Computed values

Crystal; Space group; Functional; Result; observed
Na₂MgRhH₆ (sodium magnesium rhodium hydride); Fm-3m, no. 225; r²SCAN; "density 2.99 g/cm³; energy above competing phases 77 meV/atom; cohesive energy 2.65 eV/atom; states at Fermi level 0.13 per eV per atom"; -
TmLuO3; R32; r²SCAN; "density 9.48 g/cm³; energy above competing phases 45 meV/atom"; -
CsKNi₂F₆ (cesium potassium nickel fluoride); P4/mmm, no. 123; r2SCAN+U; "density 4.85 g/cm³; energy above competing phases 28 meV/atom"; -
LaIrAs (lanthanum iridium arsenide); I4₁md, no. 109; r²SCAN; "density 10.15 g/cm³; energy above competing phases 51 meV/atom; cohesive energy 5.80 eV/atom; states at Fermi level 0.53 per eV per atom"; -
Tl₂Sb₂S; R3m, no. 160; r2SCAN+rVV10; "density 7.34 g/cm³; energy above competing phases 27 meV/atom; cohesive energy 2.90 eV/atom; states at Fermi level 0.09 per eV per atom"; -
Ta₂S (tantalum sulfide); P4/nmm, no. 129; r2SCAN+rVV10; "density 12.90 g/cm³; energy above competing phases 50 meV/atom; cohesive energy 7.28 eV/atom; states at Fermi level 0.61 per eV per atom"; -
CuCr₂O₄ (copper chromium oxide); P2₁/c, no. 14; PBE+U; density 5.42 g/cm³; CuCr2O4 (tetragonal, I41/amd): density 5.4 g/cm³ (298 K)
RbCrF₆ (rubidium chromium fluoride); R-3, no. 148; r2SCAN+U; "density 3.49 g/cm³; energy above competing phases -64 meV/atom"; -